{"formula": "Ba₂H₂Se", "sg": "I4/mmm", "case": "+1.6% uniaxial strain along [100]", "xc": "WC", "remark": "doubtful", "reciprocal of the direction-averaged inverse hole effective mass [m0]": 2.034}
{"formula": "Ba₂CoS₆U", "sg": "Fm3̄m", "xc": "DFT (PBEsol)", "remark": "without LO-TO splitting", "highest phonon wavenumber at q = 0 (without LO–TO splitting) [cm^-1]": 370}
{"formula": "dititanium carbide", "sg": "P3̄m1", "xc": "r2SCAN+D3(BJ)-ATM", "atomic volume [Å3/atom]": 13.1}
{"formula": "PtTi₈", "sg": "I4/mmm", "xc": "SevenNet-0 (machine-learned potential)", "remark": "doubtful: it relaxed to a cell whose proportions differ from the given one's by over 8%", "atomic volume [Å3/atom]": 16.6}
{"formula": "Ag₂S₂SnTe", "sg": "Cmc2₁", "xc": "hybrid DFT (HSE06)", "calculated minimum direct band gap [eV]": 1.197}
{"formula": "CsDySe₂", "sg": "R3̄m", "case": "on the lattice of DyTlSe2", "xc": "DFT (PBEsol)", "mean nearest-neighbour (NN) spacing [Å]": 2.920, "average Cs-site bond length (6 nearest neighbors) [Å]": 3.318}
{"formula": "ScAgHfTe4", "sg": "Imma", "xc": "hybrid DFT (HSE06)", "calculated E_g [eV]": 0.29}
{"formula": "Ge₃Ta₃TiV₂", "sg": "Amm2", "case": "+6.75% shear strain between [001] and [100]", "xc": "MS1", "density of states N(E) averaged over approximately E_F ± 0.2 eV [states/eV per atom]": 0.576, "spin polarisation near the Fermi level [%]": 41.58, "maximum local spin moment [Bohr magnetons]": 1.247}
{"formula": "double perovskite CoFeLa₂O₆", "sg": "R3̄", "xc": "SOGGA", "magnetic moment per atom [μB/atom]": 0.50}
{"formula": "BiCd₂O₆Sb", "sg": "R3̄", "xc": "PET-OMat-S (machine-learned potential)", "B_0 [GPa]": 120}
{"formula": "Ga₂Ru", "sg": "Fddd", "case": "+0.5% biaxial strain in the (001) plane", "xc": "MS1", "atomic volume [Å3/atom]": 14.0}
{"formula": "CoPd₂Sn₄", "sg": "C2/m", "case": "-3% biaxial strain in the (001) plane", "xc": "DFT (r2SCAN)", "lattice constant a [Å]": 12.78, "unit cell dimension b [Å]": 3.570, "c-axis lattice parameter [Å]": 6.753, "crystallographic density D_x [g/cm3]": 9.036, "mean nearest-neighbour (NN) spacing [Å]": 2.586, "minimum distance from Pd to its nearest neighbors [Å]": 2.642}
{"formula": "NiAs-type aluminium arsenide", "sg": "P6₃/mmc", "case": "+1% biaxial strain in the (0001) plane", "xc": "GFN1-xTB (tight binding)", "remark": "doubtful: it relaxed to a cell whose proportions differ from the given one's by over 8%", "strain energy E_s [meV/atom]": 1.318, "average in-plane stress (σ_xx + σ_yy)/2 (tensile > 0) [GPa]": 1.480}
{"formula": "C₆H₈O₄", "sg": "P1", "case": "at 1 GPa", "xc": "PBEsol+D3(BJ)", "reciprocal of the direction-averaged inverse hole effective mass [m0]": 4.149}
{"formula": "C₁₈H₁₀Cl₂O₂S₂", "sg": "P2₁/c", "xc": "DFT-LDA", "remark": "doubtful: it includes the strain energy of another functional's geometry", "E_form [eV per atom]": -0.13}
{"formula": "Ta2FeSi2", "sg": "P4/mbm", "case": "at 8 GPa", "xc": "DFT (r2SCAN)", "(V − V_0)/V_0 [%]": -3.191}
{"formula": "Ti3Pd5", "sg": "P4/mmm", "case": "+2.4% uniaxial strain along [100]", "xc": "DFT (PBEsol)", "atomic volume [Å3/atom]": 15.1}
{"formula": "GePt₂SbSr", "sg": "P4/nmm", "xc": "PET-OMAD-S (machine-learned potential)", "remark": "without LO-TO splitting", "highest phonon wavenumber at q = 0 (without LO–TO splitting) [cm^-1]": 222}
{"formula": "HfPPd", "sg": "P6̄2m", "xc": "PET-OMat-S (machine-learned potential)", "VRH shear modulus G [GPa]": 57.59, "VRH Young's modulus [GPa]": 154.2, "C11 [GPa]": 224.2, "C12 [GPa]": 115.1, "C13 [GPa]": 138.4, "C33 [GPa]": 205.7}
{"formula": "Ti4P5", "sg": "I4/m", "xc": "PET-OMAD-S (machine-learned potential)", "remark": "without LO-TO splitting", "highest phonon wavenumber at q = 0 (without LO–TO splitting) [cm^-1]": 386}
{"formula": "Mn3NbZn8", "sg": "P3m1", "case": "at 10 GPa", "xc": "PET-OMat-S (machine-learned potential)", "atomic volume [Å3/atom]": 13.3}
{"formula": "Al₇CoMoW₂", "sg": "Cm", "xc": "DFT (r2SCAN)", "calculated E_g [eV]": 0.00}
{"formula": "Ir₂Si₂Sr", "sg": "I4/mmm", "xc": "PET-OMAD-S (machine-learned potential)", "atomic volume [Å3/atom]": 17.5}
{"formula": "Br₄Cl₂Cs₂S", "sg": "I4/mmm", "xc": "DFT (r2SCAN)", "calculated E_g [eV]": 1.76}